| compound | space group | system | theory | remark | substitution energy [eV] |
|---|---|---|---|---|---|
| EuHgGeSe4 | Ama2 | Al substituting for Ge, 1 in 4 | r²SCAN | - | -1.9 |
| Al2Ni3Sr | P6/mmm, No. 191 | germanium-for-aluminum substitution, 1/12 substitution | GGA-PBEsol | - | -0.2 |
| TaVO5 | P4/nmm | Ge substituting for V, 1 in 4 | GGA-PBEsol | - | 4.4 |
| Mo13Ti3 | Amm2, No. 38 | niobium-for-molybdenum substitution (site 6 of 7), 1/26 substitution | optB88-vdW | doubtful: it includes the strain energy of another functional's geometry | 0.0 |
| BaScTe3 | P-1, No. 2 | yttrium-for-scandium substitution, 1/6 substitution | GGA-PBEsol | - | -0.5 |
| Ag4SSe | P4mm, No. 99 | lead-for-silver substitution, 1/16 substitution | BLYP | doubtful: it includes the strain energy of another functional's geometry | 0.3 |
| NbNi5 | F-43m, No. 216 | vanadium-for-niobium substitution, 1/4 substitution | optB88-vdW | doubtful: it includes the strain energy of another functional's geometry | 1.1 |
| Ba4BrFN2 | R-3m, No. 166 | sulfur-for-nitrogen substitution, 1/8 substitution | r²SCAN | doubtful | -2.3 |